Simulation summary

PBEsol predicts that Zr2CoNiBi2 (space group No. 115) has a lowest ω_opt(Γ) (< 0 if imaginary) of 70.11 cm⁻¹.
LDA gives MgAg2F8 (space group No. 97) (remark: doubtful) a directionally averaged hole effective mass (harmonic mean) of 2.217 m_e.
OFR2 predicts that KLuO2 (space group No. 194) (at a pressure of 20 GPa) has a volume per atom of 12.9 Å^3/atom.
SevenNet-0 (machine-learned potential) gives Sc2Ir3PdSi4 (space group No. 115) (remark: without LO-TO splitting) a highest-frequency Γ mode without LO–TO splitting of 429 cm⁻¹.